DFT results

Within PBEsol on r2SCAN+rVV10 geometries, a shorted capacitor of tetragonal (P42/nmc) ZrO2 (100) between O-ended IrO2(100) electrodes (8 cation planes thick, clamped to the polar phase's lattice, pseudocubic indices, fourfold axis in the plane along the polar phase's long axis, rutile IrO2 strained to fit the film, single domain) (remark: not checked against measurements; an electrode reconstructed in the reference capacitor; an interface reacted in the reference capacitor; the film didn't stay polar in the reference capacitor) is found to have an energy relative to the same capacitor with a film that started polar of -1 meV per formula unit.